DFT results

elementary step CHNC* + * → CH* + CN* on Pt(111)
functional: rev-vdW-DF2
transition-state N–C bond length for the bond being broken: 1.85 Å
absolute value of the transition-state imaginary frequency, frozen slab: 556 cm-1
net atomic Bader charges summed over the adsorbate in the transition state: -0.43 e
change in forward activation energy on including zero-point energy: -0.07 eV